Pd at the [-111] Σ13 (431) symmetric tilt grain boundary in bcc Mo, substituting for Mo 2.3 Å from the boundary plane, one solute atom per 1.01 nm² / r²SCAN (remark: this method missed its lab check) / E_seg relative to a substitutional site in bulk Mo (negative if bound) -0.55 eV